Simulation summary

- o-hafnia (Pca21), F-Al pair (F_O–Al_Hf): DFT-r2SCAN lowest energy found relative to the nearest pair (charge 0, 4.8 Å apart) 0.49 eV, lowest energy found relative to the nearest pair (charge 0, 4.94 Å apart) 0.42 eV
- monoclinic zirconium dioxide (P21/c), Y-Sc pair (Y_Zr–Sc_Zr): DFT-r2SCAN lowest energy found relative to the nearest pair (charge -2, 4.56 Å apart) -0.02 eV